- Ti3NbPt2 in P4/mmm: HSE06 D(E) averaged from about 0.4 eV below to about 0.4 eV above E_F 0.790 states/eV per atom, highest phonon frequency at q = 0 for the cell used in the calculation 304.4 cm⁻¹
- La3GdY4Bi4 in C2/m: PBEsol D(E) averaged from about 0.4 eV below to about 0.4 eV above E_F 0.998 states/eV per atom, electron spin polarization in an energy window around E_F -7.47 %, isotropic shear modulus μ (Hill approximation) 35.28 GPa, modulus of elasticity (Hill average) 87.99 GPa, highest phonon frequency at q = 0 for the cell used in the calculation 141.3 cm⁻¹, highest spin magnetic moment among all atomic sites 7.237 Bohr magnetons
- Ti2WMoS2Se6 in Pmm2, +2% biaxial strain in the (010) plane: LDA D(E) averaged from about 0.4 eV below to about 0.4 eV above E_F 0.609 states/eV per atom
- Ta2HfAl9 in Fmmm: r2SCAN D(E) averaged from about 0.4 eV below to about 0.4 eV above E_F 0.224 states/eV per atom
- Ti3TaNb2W3Al3 in Cmm2: HSE12s+SOC D(E) averaged from about 0.4 eV below to about 0.4 eV above E_F 0.412 states/eV per atom, alloy formation enthalpy from the P4mm parent compounds TiNbWAl and TiTaWAl 0.610 meV atom⁻¹
- IrO2 in P42/mnm: TM D(E) averaged from about 0.4 eV below to about 0.4 eV above E_F 0.488 states/eV per atom
- ScIrRhAl in I-4m2: HSE06 D(E) averaged from about 0.4 eV below to about 0.4 eV above E_F 0.114 states/eV per atom
- HfTi2Ir9 in P-3m1: rSCAN D(E) averaged from about 0.4 eV below to about 0.4 eV above E_F 0.681 states/eV per atom
- Y2IrAgC in P4/mmm: r2SCAN D(E) averaged from about 0.4 eV below to about 0.4 eV above E_F 0.318 states/eV per atom, highest phonon frequency at q = 0 for the cell used in the calculation 973.7 cm⁻¹
- Au6Bi3Te2Se in Cm: mBEEF D(E) averaged from about 0.4 eV below to about 0.4 eV above E_F 0.409 states/eV per atom
- Ta8SiGe3 in P422: TM D(E) averaged from about 0.4 eV below to about 0.4 eV above E_F 0.591 states/eV per atom
- MgIn2Ru3Ir3Sn3 in Imm2: HSE06 D(E) averaged from about 0.4 eV below to about 0.4 eV above E_F 0.149 states/eV per atom, alloy formation enthalpy from the F-43m parent compounds MgRuIrSn and InRuIrSn -33.20 meV atom⁻¹
- Ta2VCN2 in Ama2: HISS+SOC D(E) averaged from about 0.4 eV below to about 0.4 eV above E_F 0.166 states/eV per atom
- YNbSe4 in C2/c, -1% biaxial strain in the (010) plane: PBEsol D(E) averaged from about 0.4 eV below to about 0.4 eV above E_F 0.189 states/eV per atom, strain energy per atom 1.809 meV atom⁻¹, mean in-plane stress (negative in compression) -1.213 GPa
- ScGa2 in P21/m: r2SCAN+D3(BJ) D(E) averaged from about 0.4 eV below to about 0.4 eV above E_F 0.523 states/eV per atom
- Co6In2CN in Fm-3m: WC D(E) averaged from about 0.4 eV below to about 0.4 eV above E_F 0.851 states/eV per atom, electron spin polarization in an energy window around E_F -22.61 %, highest spin magnetic moment among all atomic sites 0.786 Bohr magnetons
- Al2SnGeSe3S in Cm: HSE06 D(E) averaged from about 0.4 eV below to about 0.4 eV above E_F 0.225 states/eV per atom, highest phonon frequency at q = 0 for the cell used in the calculation 460.7 cm⁻¹
- BaPdSe in Cmcm: GAM D(E) averaged from about 0.4 eV below to about 0.4 eV above E_F 0.067 states/eV per atom
- Pd4Sn in P2/m: rev-vdW-DF2 D(E) averaged from about 0.4 eV below to about 0.4 eV above E_F 0.541 states/eV per atom
- V6CN5 in Amm2, on the lattice of Ta6CN5: r2SCAN D(E) averaged from about 0.4 eV below to about 0.4 eV above E_F 0.315 states/eV per atom
- Rh3Si2 in C2/m: HSE06 D(E) averaged from about 0.4 eV below to about 0.4 eV above E_F 0.195 states/eV per atom
- WAlS4 in C2/m: vdW-DF3-opt2 D(E) averaged from about 0.4 eV below to about 0.4 eV above E_F 0.187 states/eV per atom
- GaAl5N3As3 in P3m1: PBEsol D(E) averaged from about 0.4 eV below to about 0.4 eV above E_F 0.122 states/eV per atom, isotropic shear modulus μ (Hill approximation) 45.57 GPa, modulus of elasticity (Hill average) 119.1 GPa, stiffness matrix element C11 157.5 GPa, stiffness matrix element C12 66.84 GPa, stiffness matrix element C13 72.16 GPa
- NiPdIn4 in P4/mmm: LDA (remark: doubtful) D(E) averaged from about 0.4 eV below to about 0.4 eV above E_F 0.365 states/eV per atom
- InGa2N2As in Imm2: PBEsol D(E) averaged from about 0.4 eV below to about 0.4 eV above E_F 0.161 states/eV per atom
- Y2La4Pd3Pt3 in I4/mmm, on the lattice of Ca2La4Pd3Pt3: HSEsol D(E) averaged from about 0.4 eV below to about 0.4 eV above E_F 0.600 states/eV per atom
- ZrCuSn in P-6m2, on the lattice of ZrCuGa: r2SCAN D(E) averaged from about 0.4 eV below to about 0.4 eV above E_F 0.406 states/eV per atom, polarization-averaged intraband plasma energy 2.273 eV, bare in-plane plasma frequency ω_p,ab 2.269 eV, free-carrier plasma energy in the c direction 2.282 eV, ρ_0λ averaged over transport directions 25.53 10⁻¹⁶ Ω m², basal-plane resistivity scaling figure of merit (ρ_0λ) 25.60 10⁻¹⁶ Ω m²
- Hf4In in Immm: PBEsol D(E) averaged from about 0.4 eV below to about 0.4 eV above E_F 1.035 states/eV per atom, highest phonon frequency at q = 0 for the cell used in the calculation 154.7 cm⁻¹
- PbGe5Si2 in Pmm2: BEEF-vdW D(E) averaged from about 0.4 eV below to about 0.4 eV above E_F 0.054 states/eV per atom
- Ta2VC3 in P4/nmm, on the lattice of Ta2NbC3: BEEF-vdW D(E) averaged from about 0.4 eV below to about 0.4 eV above E_F 0.487 states/eV per atom
- AlGa2PSb2 in Cm: PBEsol D(E) averaged from about 0.4 eV below to about 0.4 eV above E_F 0.064 states/eV per atom, highest phonon frequency at q = 0 for the cell used in the calculation 343.5 cm⁻¹
- Ta3W6Nb2Mo in Immm: r2SCAN D(E) averaged from about 0.4 eV below to about 0.4 eV above E_F 0.597 states/eV per atom, highest phonon frequency at q = 0 for the cell used in the calculation 259.6 cm⁻¹, alloy formation enthalpy from the Immm parent compounds TaW2Mo and TaW2Nb -5.704 meV atom⁻¹